When La3Ni4O2P4 [I4/mmm, No. 139] is calculated with DFT (PBEsol), the formation energy is -1.65 eV per atom. We ran r2SCAN meta-GGA on Cu9Ge4Na [I4/mcm, No. 140] and found that its formation energy is -0.03 eV per atom. We ran r2SCAN meta-GGA on Nb5S2Se2 [C2/m, No. 12] and found that its formation energy is -0.92 eV per atom. We ran r2SCAN+rVV10 on AgIn3P2Te2 [P-4m2] and found that its formation energy is -0.31 eV per atom. When Fe2O6W [P4_2/mnm, No. 136] is calculated with r2SCAN+U, the formation energy is -1.91 eV per atom. When Ba3HfO15Ta4 [P4/mbm, No. 127] is calculated with r2SCAN meta-GGA, the formation energy is -3.35 eV per atom. We ran r2SCAN+rVV10 on calcium magnesium orthosilicate olivine and found that its formation energy is -3.26 eV per atom. When it is measured, the formation enthalpy is -2250 kJ/mol, or -3.3314 eV/atom (monticellite, 298 K). We ran r2SCAN+U on Al15Cu8MnO32 [C2/m, No. 12] and found that its formation energy is -2.55 eV per atom. We ran r2SCAN meta-GGA on Al4Pr3Si6 [P-3m1, No. 164] and found that its formation energy is -0.49 eV per atom. We ran r2SCAN meta-GGA on Ti2Ni-type Mg2Pd and found that its formation energy is -0.53 eV per atom. We ran r2SCAN meta-GGA on Os3W [P6_3/mmc, No. 194] and found that its formation energy is -0.05 eV per atom. When Ba2CdSe3 [Pnma, No. 62] is calculated with r2SCAN meta-GGA, the formation energy is -1.86 eV per atom. We ran r2SCAN meta-GGA on Ag16Hg7Ge8NbS32 [P1] and found that its formation energy is -0.30 eV per atom. We ran r2SCAN meta-GGA on chalcopyrite CuGaSe2 [I-42d] and found that its formation energy is -0.57 eV per atom. Experiment gives CuGaSe2 (I-42d) a formation enthalpy of -316.6 kJ/mol, or -0.8203 eV/atom. We ran r2SCAN meta-GGA on GaMg2Pt2 [P-3m1, No. 164] and found that its formation energy is -0.74 eV per atom. When Pd5Au2Sb [I4/mmm] is calculated with r2SCAN meta-GGA, the formation energy is -0.27 eV per atom. We ran r2SCAN meta-GGA on Ag5InY12 [Immm, No. 71] and found that its formation energy is -0.23 eV per atom. We ran r2SCAN meta-GGA on Ge10Y11 [I4/mmm, No. 139] and found that its formation energy is -0.96 eV per atom. When Sr24NbV15O64 [R3m] is calculated with r2SCAN meta-GGA, the formation energy is -3.12 eV per atom. We ran r2SCANh on ordered Hf0.125Ti0.875O2 [Imm2, No. 44] (nonmagnetic calculation) and found that its formation energy is -3.40 eV per atom. When Co3Ga2 [P4/mmm, No. 123] is calculated with r2SCAN meta-GGA, the formation energy is -0.13 eV per atom. When Ce4F24Na4Rb7Sr [Cmm2, No. 35] is calculated with r2SCAN+U, the formation energy is -3.53 eV per atom. We ran r2SCAN meta-GGA on CaPt2Al2 [I4/mmm] and found that its formation energy is -1.11 eV per atom. When Al4Fe3Mn [Im-3m, No. 229] is calculated with DFT (PBEsol), the formation energy is -0.28 eV per atom. We ran r2SCAN+rVV10 on Mg2TeS [I-42d] and found that its formation energy is -1.31 eV per atom. When SbSc4Te4 [I4/m, No. 87] is calculated with r2SCAN+rVV10, the formation energy is -1.30 eV per atom. We ran r2SCAN meta-GGA on CaMg3O12Si4 [C2, No. 5] and found that its formation energy is -3.12 eV per atom. When B4Rh4Th [P4_2/nmc, No. 137] is calculated with DFT (PBEsol), the formation energy is -0.63 eV per atom. When Y7Sc24NbO48 [R-3] is calculated with r2SCAN meta-GGA, the formation energy is -3.78 eV per atom. When Ge4IrLa2Pd3 [P4mm, No. 99] is calculated with r2SCAN meta-GGA, the formation energy is -0.88 eV per atom. When Co14Pd2Si16C [P1] (no spin) is calculated with r2SCAN meta-GGA, the formation energy is -0.33 eV per atom. We ran DFT (PBEsol) on PdSiZr [Pnma, No. 62] and found that its formation energy is -1.09 eV per atom.